DFT results

an O vacancy in amorphous In-Ta oxide (In:Ta = 5:1), 11 sampled sites that can trap electrons, Fermi level at the conduction band minimum
functional: DFT-HSE06
remark: a learned potential made the glass; not checked against measurements; single trapped electrons weren't searched, and may be lower in hybrids
fraction of sites with thermodynamically stable charge state +2: 73 %
fraction of sites with thermodynamically stable charge state 0: 27 %

an O vacancy in amorphous In-Zn oxide (In:Zn = 1:2), 26 sampled sites that can trap electrons, Fermi level at the conduction band minimum
functional: DD-PBE0
remark: a learned potential made the glass; not checked against measurements
fraction of sites with thermodynamically stable charge state +2: 42 %

O vacancy in amorphous In–Sn–Zn–O with a cation ratio In:Sn:Zn of 1:1:1, electron chemical potential at the CBM, 23 sampled sites that can bind excess electrons
functional: DFT-r2SCAN
remark: a learned potential made the glass; not checked against measurements
fraction of sites with thermodynamically stable charge state +2: 91 %
fraction of sites with thermodynamically stable charge state 0: 9 %